Relaxed structures from a DFT study of N on B's site at the perfect screw dislocation in BN (F-43m)

They can include metastable forms and reference structures, such as a clean host or a free molecule. Learned potentials proposed many of the starting structures, and made any amorphous part.

The defect in the perfect supercell (B287N289, charge +1, net moment 1 μB), relaxed in r2SCAN:
576
Lattice="13.2641 -12.5055 0 13.2641 12.5055 0 0 0 10.2107" pbc="T T T"
N 13.266 -10.943 -0.001
B 14.742 -10.421 -0.001
N 7.37 -6.777 -0.001
B 8.844 -6.255 -0.001
N 8.844 -4.692 -0.001
B 5.897 -4.17 0.001
B 10.317 -4.171 -0.001
B 19.167 -4.145 0.016
N 5.896 -2.607 0.001
N 10.317 -2.607 -0.001
N 23.574 -2.616 0.001
B 2.951 -2.084 0.002
B 7.37 -2.087 0
B 11.789 -2.085 -0.001
B 20.614 -2.099 0.016
N 2.95 -0.521 0.001
N 7.37 -0.522 0.001
N 11.789 -0.522 0
N 25.054 -0.525 0
B 0.004 0 0.001
B 4.424 -0.001 0.001
B 8.843 -0.003 0.001
B 13.261 0.001 0
N 4.424 1.565 0
N 8.843 1.562 0.002
N 13.262 1.564 0.001
B 5.897 2.082 0.001
B 10.317 2.081 0.003
B 14.735 2.086 0.001
N 10.316 3.647 0.006
N 14.736 3.648 0.003
N 5.899 3.651 0
B 7.373 4.164 0.003
B 11.791 4.167 0.006
B 16.211 4.169 0.001
N 7.378 5.743 0.001
N 11.79 5.733 0.009
N 16.211 5.732 0.002
B 8.864 6.239 0.04
B 13.267 6.253 0.007
B 17.687 6.252 0.001
N 13.266 7.817 0.006
N 17.687 7.815 0.001
B 10.338 8.322 0.04
B 14.742 8.337 0.004
N 14.74 9.901 0.002
B 11.797 10.42 0.004
N 8.958 7.735 0.201
B 12.53 -10.422 1.276
N 12.53 -8.859 1.275
N 16.952 -8.856 1.275
B 9.581 -8.339 1.275
B 14.004 -8.337 1.275
N 9.581 -6.777 1.275
N 14.005 -6.773 1.273
N 18.427 -6.771 1.274
B 6.633 -6.255 1.276
B 11.055 -6.255 1.275
B 15.478 -6.252 1.273
N 6.633 -4.692 1.277
N 11.055 -4.691 1.275
N 15.481 -4.688 1.269
N 19.907 -4.687 1.266
B 8.107 -4.171 1.276
B 12.527 -4.169 1.274
B 16.951 -4.163 1.272
B 21.39 -4.182 1.308
N 3.686 -2.606 1.278
N 8.107 -2.607 1.276
N 12.527 -2.606 1.274
N 16.948 -2.603 1.27
N 21.372 -2.615 1.267
B 5.16 -2.086 1.277
B 9.579 -2.087 1.276
B 13.997 -2.083 1.274
B 18.412 -2.077 1.277
B 22.845 -2.085 1.277
N 0.739 -0.521 1.277
N 5.16 -0.522 1.277
N 9.579 -0.522 1.277
N 13.999 -0.52 1.275
N 18.42 -0.521 1.27
N 22.843 -0.526 1.274
B 2.214 0 1.277
B 6.633 -0.003 1.277
B 11.052 -0.002 1.277
B 15.47 0.003 1.274
B 19.892 -0.003 1.272
B 24.32 0 1.277
N 2.213 1.564 1.276
N 6.633 1.563 1.277
N 11.052 1.562 1.279
N 15.472 1.564 1.276
N 19.896 1.556 1.27
N 24.319 1.56 1.275
B 3.687 2.084 1.276
B 8.106 2.08 1.279
B 12.526 2.084 1.279
B 16.945 2.087 1.275
B 21.37 2.081 1.273
N 8.107 3.647 1.28
N 12.526 3.648 1.282
N 16.947 3.648 1.276
N 21.371 3.643 1.274
B 5.16 4.168 1.276
B 9.586 4.155 1.292
B 14.001 4.169 1.281
B 18.422 4.168 1.276
N 9.594 5.705 1.308
N 14.001 5.732 1.282
N 18.423 5.73 1.277
B 11.066 6.244 1.297
B 6.634 6.253 1.277
B 15.476 6.253 1.28
N 11.084 7.812 1.308
N 15.476 7.816 1.28
B 12.543 8.336 1.292
B 16.951 8.336 1.278
N 12.529 9.9 1.28
B 14.006 10.423 1.279
N 16.214 -6.772 2.549
B 13.266 -6.253 2.55
B 17.685 -6.252 2.549
N 13.266 -4.69 2.549
N 17.687 -4.687 2.544
B 14.737 -4.167 2.548
B 19.156 -4.165 2.546
N 14.736 -2.604 2.548
N 19.156 -2.603 2.544
B 16.205 -2.08 2.548
B 20.629 -2.082 2.546
N 16.208 -0.519 2.548
N 20.631 -0.523 2.544
B 17.679 0.005 2.548
B 22.107 0.001 2.549
N 17.683 1.564 2.549
N 22.107 1.561 2.55
B 19.157 2.085 2.548
N 13.266 -10.943 2.552
B 14.741 -10.421 2.552
N 10.318 -8.861 2.551
N 14.741 -8.858 2.551
B 11.793 -8.338 2.551
B 16.213 -8.337 2.551
N 7.37 -6.777 2.552
N 11.793 -6.775 2.551
B 8.844 -6.255 2.552
N 8.844 -4.692 2.552
B 5.897 -4.17 2.553
B 10.317 -4.17 2.551
N 5.896 -2.607 2.553
N 10.317 -2.607 2.552
N 23.581 -2.607 2.555
B 2.951 -2.084 2.554
B 7.37 -2.087 2.553
B 11.789 -2.085 2.552
N 2.949 -0.521 2.553
N 7.369 -0.522 2.553
N 11.789 -0.521 2.553
N 25.055 -0.522 2.553
B 0.003 0.001 2.553
B 4.423 -0.001 2.553
B 8.843 -0.003 2.554
B 13.261 0.001 2.552
N 4.423 1.563 2.553
N 8.842 1.562 2.555
N 13.262 1.564 2.555
B 5.896 2.082 2.553
B 10.317 2.079 2.559
B 14.735 2.086 2.553
B 23.582 2.084 2.551
N 5.896 3.648 2.553
N 10.319 3.64 2.565
N 14.736 3.649 2.556
N 19.159 3.645 2.55
B 7.369 4.166 2.555
B 11.793 4.164 2.563
B 16.211 4.17 2.554
B 20.634 4.167 2.551
N 7.371 5.733 2.554
N 11.795 5.729 2.569
N 16.211 5.732 2.556
B 8.848 6.244 2.573
B 13.27 6.252 2.563
B 17.686 6.252 2.554
N 8.848 7.813 2.592
N 13.273 7.816 2.566
N 17.686 7.815 2.554
B 10.327 8.335 2.573
B 14.744 8.337 2.56
N 14.74 9.901 2.556
B 11.794 10.423 2.555
B 12.53 -10.421 3.828
N 12.53 -8.859 3.828
N 16.95 -8.857 3.828
B 9.581 -8.338 3.827
B 14.003 -8.337 3.827
N 9.582 -6.776 3.828
N 14.003 -6.774 3.826
N 18.422 -6.772 3.826
B 6.633 -6.254 3.829
B 11.055 -6.254 3.827
B 15.474 -6.252 3.825
B 19.892 -6.253 3.825
N 6.633 -4.692 3.829
N 11.055 -4.691 3.827
N 15.474 -4.688 3.823
N 19.892 -4.686 3.821
B 8.107 -4.171 3.829
B 12.527 -4.169 3.826
B 16.941 -4.165 3.819
B 21.366 -4.165 3.833
N 3.686 -2.606 3.831
N 8.107 -2.607 3.829
N 12.526 -2.606 3.827
N 16.944 -2.602 3.82
N 21.366 -2.602 3.821
B 5.16 -2.086 3.83
B 9.579 -2.087 3.829
B 13.996 -2.083 3.825
B 18.412 -2.077 3.818
B 22.843 -2.08 3.825
N 0.738 -0.521 3.83
N 5.16 -0.522 3.83
N 9.579 -0.522 3.83
N 13.998 -0.52 3.827
N 18.418 -0.517 3.821
N 22.843 -0.521 3.826
B 2.214 0 3.829
B 6.633 -0.003 3.83
B 11.052 -0.002 3.831
B 15.469 0.003 3.826
B 19.891 0.006 3.82
B 24.32 0.002 3.828
N 2.213 1.563 3.829
N 6.633 1.563 3.83
N 11.053 1.562 3.834
N 15.472 1.565 3.828
N 19.894 1.564 3.823
N 24.319 1.562 3.828
B 3.686 2.083 3.829
B 8.106 2.081 3.831
B 12.526 2.083 3.834
B 16.945 2.088 3.827
B 21.37 2.085 3.825
N 8.106 3.648 3.833
N 12.526 3.647 3.838
N 16.947 3.648 3.829
N 21.371 3.645 3.827
B 5.158 4.167 3.827
B 9.58 4.164 3.84
B 14.001 4.169 3.835
B 18.422 4.169 3.828
N 9.58 5.73 3.848
N 14.001 5.732 3.838
N 18.423 5.73 3.829
B 11.056 6.251 3.844
B 15.477 6.253 3.834
N 11.056 7.817 3.848
N 15.476 7.816 3.835
B 12.533 8.338 3.84
B 16.952 8.336 3.832
N 12.528 9.901 3.833
B 14.005 10.422 3.831
N 13.266 -10.943 5.105
B 14.741 -10.421 5.105
N 10.318 -8.86 5.104
N 14.74 -8.858 5.104
B 11.793 -8.338 5.104
B 16.212 -8.338 5.103
N 7.37 -6.776 5.105
N 11.793 -6.775 5.104
N 16.213 -6.773 5.102
B 8.844 -6.255 5.105
B 13.265 -6.253 5.103
B 17.681 -6.252 5.098
N 8.844 -4.692 5.105
N 13.265 -4.69 5.102
N 17.679 -4.686 5.094
B 5.897 -4.17 5.106
B 10.317 -4.17 5.104
B 14.733 -4.167 5.1
B 19.143 -4.161 5.081
N 5.896 -2.607 5.106
N 10.317 -2.607 5.105
N 14.734 -2.604 5.1
N 19.15 -2.598 5.09
N 23.578 -2.603 5.107
B 2.951 -2.085 5.107
B 7.37 -2.087 5.106
B 11.789 -2.086 5.104
B 16.202 -2.079 5.096
B 20.622 -2.07 5.081
N 2.949 -0.521 5.106
N 7.37 -0.522 5.106
N 11.789 -0.522 5.106
N 16.207 -0.518 5.1
N 20.628 -0.516 5.095
N 25.055 -0.521 5.105
B 0.004 0.001 5.105
B 4.423 -0.002 5.106
B 8.843 -0.003 5.106
B 13.261 0 5.105
B 17.677 0.007 5.097
B 22.105 0.005 5.098
N 4.423 1.563 5.105
N 8.842 1.563 5.108
N 13.262 1.563 5.108
N 17.682 1.566 5.101
N 22.107 1.562 5.102
B 5.896 2.082 5.105
B 10.316 2.082 5.111
B 14.736 2.085 5.106
B 19.156 2.088 5.1
B 23.582 2.085 5.103
N 5.896 3.648 5.105
N 14.737 3.648 5.109
N 19.159 3.647 5.104
N 10.314 3.651 5.117
B 7.367 4.165 5.106
B 11.79 4.168 5.115
B 16.211 4.169 5.107
B 20.634 4.168 5.104
N 7.367 5.735 5.107
N 11.786 5.735 5.12
N 16.212 5.732 5.109
B 8.838 6.253 5.113
B 13.265 6.253 5.115
B 17.687 6.252 5.107
N 8.836 7.821 5.113
N 13.261 7.817 5.117
N 17.687 7.815 5.108
B 10.315 8.342 5.114
B 14.741 8.338 5.112
N 14.739 9.9 5.108
B 11.794 10.424 5.106
B 21.337 -4.145 6.332
B 12.53 -10.421 6.381
N 12.53 -8.859 6.381
N 16.951 -8.857 6.381
B 9.581 -8.339 6.381
B 14.004 -8.337 6.38
N 9.582 -6.777 6.381
N 14.004 -6.774 6.38
N 18.423 -6.77 6.378
B 6.634 -6.255 6.382
B 11.055 -6.254 6.381
B 15.475 -6.252 6.378
B 19.888 -6.253 6.37
N 6.634 -4.692 6.382
N 11.055 -4.691 6.381
N 15.473 -4.688 6.376
N 19.881 -4.68 6.358
B 8.107 -4.171 6.382
B 12.527 -4.169 6.38
B 16.936 -4.163 6.366
N 3.686 -2.606 6.383
N 8.107 -2.607 6.382
N 12.527 -2.606 6.38
N 16.941 -2.601 6.371
N 21.357 -2.593 6.358
B 5.161 -2.086 6.383
B 9.58 -2.087 6.382
B 13.997 -2.083 6.378
B 18.403 -2.07 6.359
B 22.842 -2.075 6.37
N 0.738 -0.521 6.383
N 5.16 -0.522 6.382
N 9.579 -0.522 6.383
N 13.999 -0.52 6.38
N 18.415 -0.515 6.371
N 22.842 -0.522 6.378
B 2.214 0 6.382
B 6.633 -0.003 6.382
B 11.052 -0.002 6.383
B 15.47 0.003 6.378
B 19.887 0.01 6.367
B 24.321 0.002 6.379
N 2.213 1.563 6.381
N 6.633 1.563 6.383
N 11.052 1.563 6.386
N 15.473 1.564 6.381
N 19.894 1.564 6.377
N 24.319 1.561 6.38
B 3.687 2.083 6.381
B 8.106 2.08 6.383
B 12.526 2.083 6.385
B 16.945 2.087 6.38
B 21.37 2.084 6.378
N 8.105 3.649 6.385
N 12.526 3.648 6.388
N 16.948 3.648 6.382
N 21.371 3.644 6.381
B 5.158 4.166 6.379
B 9.577 4.167 6.393
B 14.001 4.169 6.386
B 18.422 4.169 6.381
N 14 5.733 6.388
N 18.423 5.73 6.383
N 9.569 5.75 6.403
B 11.052 6.255 6.397
B 15.476 6.253 6.386
N 11.033 7.82 6.403
N 15.475 7.816 6.386
B 12.529 8.341 6.393
B 16.951 8.336 6.384
N 12.526 9.901 6.386
B 14.006 10.423 6.384
B 17.686 -6.25 7.65
N 17.683 -4.683 7.646
B 19.124 -4.144 7.6
N 19.143 -2.593 7.633
B 20.599 -2.059 7.6
N 20.626 -0.52 7.646
B 22.105 -0.001 7.65
N 8.778 7.862 7.645
N 13.266 -10.943 7.658
B 14.742 -10.421 7.658
N 10.318 -8.862 7.657
N 14.742 -8.857 7.657
B 11.793 -8.339 7.657
B 16.215 -8.336 7.656
N 7.37 -6.777 7.658
N 11.793 -6.776 7.657
N 16.218 -6.771 7.656
B 8.844 -6.255 7.658
B 13.266 -6.253 7.656
N 8.844 -4.692 7.658
N 13.266 -4.69 7.656
B 5.897 -4.17 7.659
B 10.317 -4.171 7.657
B 14.736 -4.167 7.654
N 5.896 -2.607 7.659
N 10.317 -2.607 7.658
N 14.736 -2.604 7.654
N 23.579 -2.605 7.659
B 2.951 -2.084 7.66
B 7.37 -2.087 7.658
B 11.789 -2.086 7.657
B 16.204 -2.079 7.651
N 2.95 -0.521 7.659
N 7.37 -0.522 7.659
N 11.789 -0.522 7.658
N 16.209 -0.519 7.654
N 25.055 -0.523 7.658
B 0.005 0.001 7.658
B 4.424 -0.002 7.659
B 8.843 -0.003 7.659
B 13.261 0 7.658
B 17.678 0.005 7.651
N 4.424 1.564 7.658
N 8.842 1.563 7.66
N 13.262 1.564 7.66
N 17.683 1.564 7.655
N 22.107 1.556 7.656
B 5.896 2.08 7.658
B 10.316 2.081 7.662
B 14.736 2.085 7.659
B 19.157 2.085 7.655
B 23.582 2.082 7.656
N 5.898 3.649 7.658
N 14.737 3.648 7.661
N 19.159 3.645 7.657
N 10.314 3.651 7.665
B 7.369 4.157 7.659
B 11.791 4.168 7.665
B 16.211 4.169 7.66
B 20.634 4.167 7.657
N 7.368 5.734 7.659
N 11.787 5.734 7.668
N 16.212 5.732 7.661
B 8.826 6.233 7.683
B 13.266 6.253 7.665
B 17.687 6.252 7.66
N 13.261 7.817 7.666
N 17.687 7.815 7.66
B 14.741 8.338 7.662
B 10.331 8.36 7.683
N 14.739 9.9 7.66
B 11.803 10.426 7.659
N 21.264 -4.093 8.757
B 12.53 -10.423 8.934
N 12.53 -8.861 8.933
N 16.956 -8.852 8.933
B 9.581 -8.34 8.933
B 14.004 -8.337 8.933
N 9.582 -6.778 8.934
N 14.006 -6.774 8.932
N 18.44 -6.754 8.931
B 6.633 -6.255 8.934
B 11.055 -6.255 8.933
B 15.478 -6.251 8.932
N 6.633 -4.692 8.935
N 11.055 -4.692 8.933
N 15.48 -4.687 8.93
N 19.91 -4.643 8.869
B 8.107 -4.171 8.934
B 12.527 -4.169 8.933
B 16.947 -4.162 8.926
N 3.686 -2.606 8.936
N 8.107 -2.607 8.934
N 12.527 -2.606 8.933
N 16.947 -2.602 8.927
N 21.331 -2.633 8.869
B 5.161 -2.086 8.935
B 9.58 -2.087 8.934
B 13.998 -2.083 8.932
B 18.409 -2.074 8.922
B 22.871 -2.1 8.93
N 0.739 -0.521 8.935
N 5.16 -0.522 8.935
N 9.579 -0.522 8.935
N 13.999 -0.52 8.933
N 18.419 -0.521 8.928
N 22.832 -0.544 8.931
B 2.215 0.001 8.935
B 6.633 -0.003 8.935
B 11.052 -0.002 8.935
B 15.47 0.003 8.932
B 19.889 0 8.927
B 24.322 -0.005 8.934
N 2.215 1.565 8.934
N 6.633 1.563 8.935
N 11.052 1.563 8.937
N 15.473 1.564 8.934
N 19.895 1.557 8.931
N 24.316 1.555 8.933
B 3.689 2.085 8.934
B 8.107 2.079 8.937
B 12.526 2.084 8.937
B 16.945 2.086 8.933
B 21.37 2.081 8.932
N 8.106 3.648 8.937
N 12.526 3.648 8.939
N 16.948 3.647 8.935
N 21.371 3.642 8.933
B 5.166 4.168 8.934
B 9.58 4.164 8.943
B 14.001 4.169 8.938
B 18.422 4.168 8.934
N 9.575 5.742 8.947
N 14 5.732 8.939
N 18.423 5.73 8.935
B 6.657 6.233 8.93
B 11.055 6.252 8.944
B 15.476 6.253 8.938
N 11.043 7.817 8.947
N 15.476 7.816 8.938
B 12.532 8.339 8.943
B 16.951 8.336 8.936
N 12.528 9.9 8.937
B 14.007 10.422 8.937
N 10.318 -8.863 10.209
N 14.743 -8.857 10.209
B 11.793 -8.339 10.209
B 16.216 -8.335 10.209
N 11.793 -6.776 10.209
N 16.221 -6.769 10.207
B 13.266 -6.253 10.209
B 17.693 -6.25 10.209
N 13.267 -4.69 10.208
N 17.707 -4.684 10.195
B 14.738 -4.167 10.207
N 14.738 -2.604 10.207
N 19.158 -2.604 10.204
B 16.206 -2.08 10.206
N 16.209 -0.52 10.207
N 20.636 -0.543 10.195
B 17.679 0.004 10.207
B 22.107 -0.007 10.209
N 17.683 1.563 10.208
N 22.106 1.553 10.207
B 19.157 2.083 10.208
B 23.582 2.08 10.209
N 19.159 3.644 10.209
B 20.634 4.166 10.209
